Computed values

r2SCAN predicts that an In atom (neighbours O at 2.10, 2.12, 2.15, 2.23, 2.30 and 2.32 Å; nearest metal In at 2.96 Å; 5.15 Å from the defect) at an O vacancy (charge +1; the missing O was bonded to 1 In, 1 Ga and 2 Zn; nearest metals Ga at 1.9 Å, Zn at 2.2 Å, Zn at 2.3 Å, In at 2.4 Å and Zn at 3.3 Å) in InGaZnO4 in the amorphous state (remark: not checked against measurements; a learned potential made the glass; it may ionize in a larger cell; this method's Ga and In couplings were 30 to 70% too small in two measured radicals; the isotropic part lacks core polarization; this form is never the stable one in HSE06) has an isotropic hyperfine constant A_iso of ¹¹⁵In of 126 MHz, a ¹¹⁵In hyperfine coupling tensor principal component (smallest in magnitude) of 124 MHz, a ¹¹⁵In A-tensor principal value (middle by absolute value) of 124 MHz and an A_max(¹¹⁵In) (hyperfine principal value of largest magnitude) of 131 MHz.

ωB97M-V//r²SCAN+rVV10 predicts that Mn2(CO)10 on α-cristobalite SiO2(101) with 4.9 single silanols per nm² (not dissociated, surface concentration 0.61E14 cm-2) (remark: the same calculation in r2SCAN+rVV10 missed its lab check) has an E_ad (negative values indicate attraction to the surface) of -0.73 eV.

RPBE//rev-vdW-DF2 gives the reaction Mo((CH3)3CN)2(N(CH3)2)2* → Mo((CH3)3CN)(N(CH3)2)2* + (CH3)3CN* on Mo(110) precovered with 9.1 H per nm² (1.75 nm² of surface per periodic cell) (remark: the reactant is unbound in this method, so this means little) an activation energy (E_a) relative to the adsorbed reactant state of 0.46 eV.

r²SCAN molecular dynamics predicts that the recoil ejection of SiCl3 from the surface of p(2×2)-reconstructed Si(100) slab (initially adsorbate-free, tilted dimers) with Cl added at a surface density of 8.5 nm⁻² (center-of-mass impulse on SiCl3 along the outward normal, with its Si atom 1.35 Å below the highest atom and 1 Si-Si bond to the substrate, cell area 1.18 nm², T = 0 K) (remark: not checked against measurements) has an estimated outward kinetic energy E_k retained by SiCl3 after ejection by a recoil of 3.564 eV of 0.09 eV, an estimated outward kinetic energy E_k retained by SiCl3 after ejection by a recoil of 3.76 eV of 0.09 eV and an estimated outward kinetic energy E_k retained by SiCl3 after ejection by a recoil of 3.967 eV of 0.23 eV.

r²SCAN on r²SCAN+rVV10 geometries predicts that an unsupported 6-cation-layer HfO2 (010) slab cleaved from the monoclinic P21/c phase (2 HCl(ads) per side per cell, cell area 26 Å²) (remark: not checked against measurements) has an E_surf (mean of both faces, relative to the crystal and free HCl at 0 K) of -0.07 J/m², an E − E_ref (ref.: bulk monoclinic P21/c with isolated HCl at 0 K) of -19.0 meV per cation and an adsorption energy per HCl relative to the bare film (negative if favorable) of -1.343 eV.

RPBE on r²SCAN geometries predicts that Mn on Ru's site at the I2 stacking fault on (0001) in Ru [P63/mmc] (remark: not checked against measurements) has a ΔE_seg (site adjacent to the fault plane, nearest position, negative = segregation favored) of -0.144 eV.

r²SCAN+rVV10 gives scandium substituted on the zirconium site at the 180° domain wall on (010) in ferroelectric Pca2_1 ZrO2 (unflipped tetragonal distortion, zero polar-layer shift across the wall, q = -1, defect at x = 0, y = 0, z = 0 of the nonpolar parent cell, areal density 1/(54 Å²) on the wall) (remark: not checked against measurements; uncorrected for its images' field, which can attract the wall) an unsigned energy difference of the defect between the two domains of 0.000 eV.

r²SCAN+rVV10 on rescaled r²SCAN geometries gives the bound O–vacancy pair, with the vacancy on the Ni site, in Ni2Si [Pnma] (lowest-energy Ni site) (remark: not checked against measurements; includes the vacancy's move to another kind of site) a log10 of the vacancy concentration per host atom required to trap 50% of the O at 100 °C of -15.6, a log10 of the vacancy concentration per host atom required to trap 50% of the O at 400 °C of -9.0 and a log10 of the vacancy concentration per host atom required to trap 50% of the O at 800 °C of -5.9.

ωB97M-V//r²SCAN+rVV10 predicts that F2 on 4H-SiC(0001) terminated by one H atom per surface Si atom (not dissociated, surface concentration 1.02E14 cm-2) (remark: not checked against measurements; at best metastable, as a reacted form is lower in r2SCAN+rVV10) has an E_ad (negative values indicate attraction to the surface) of -0.08 eV.

r²SCAN+rVV10 predicts that a top Cu atom (originally bonded to 3 I) carrying 1 CO on CuI(110) surface (simulation cell with a 1.52 nm² cross-section parallel to the surface) has a Bader partial charge on the copper atom of 0.52 e, a total net charge on the ligands (Bader) of -0.11 e, a displacement of the Cu atom away from the surface of 0.84 Å, a length of the shortest bond between Cu and a surface atom of 2.63 Å and a remaining back-bond count of the Cu atom to the surface of 3.

r2SCAN gives an O atom (bonded to 3 Ga; 2.73 Å from the defect) at an O vacancy holding one H (charge +1; as H on metal; the missing O was bonded to 1 In and 2 Ga; nearest metals Ga at 1.7 Å, Ga at 1.9 Å, In at 2.2 Å, Ga at 3.4 Å and In at 3.4 Å) in amorphous In-Ga-Zn oxide (In:Ga:Zn = 1:4:1) (remark: not checked against measurements; a learned potential made the glass; without the cell's charged background, about 0.2 eV higher per unit of positive charge; with the core hole its sign may differ) a ΔE_B(O 1s, initial state) with respect to the pristine-film O average of 0.45 eV and an initial-state contribution to the O 1s binding energy shift, referenced to the same atom with no defect present of 0.34 eV.

rev-vdW-DF2 gives AlCl/RuAl(100) adlayer system with Al termination (1.07 nm² of surface per periodic cell) (remark: not checked against measurements) a mean adsorption energy per adsorbate at 9.3 per nm² (negative values mean binding) of -1.82 eV.